Simulation summary

CTa2 (space group P-3m1), vacancy-assisted Ca migration, on Ta's site, paired with a vacancy of Ta; PBEsol on r²SCAN geometries (remark: the same calculation in r2SCAN missed its lab check); activation energy of diffusion at a fixed vacancy concentration: 2.78 eV
Al3Ru2 (space group I4/mmm), vacancy-assisted K migration, on Ru's site, paired with a vacancy of Ru; optB86b-vdW on r²SCAN geometries (remark: the same calculation in r2SCAN missed its lab check; may not be converged with the cell's size); activation energy of diffusion at a fixed vacancy concentration: 2.15 eV
TaB2 (space group P6/mmm), Ge migration by the vacancy mechanism, on Ta's site, paired with a vacancy of Ta; optB86b-vdW on r²SCAN geometries (remark: the same calculation in r2SCAN missed its lab check); activation energy of diffusion at a fixed vacancy concentration: 4.50 eV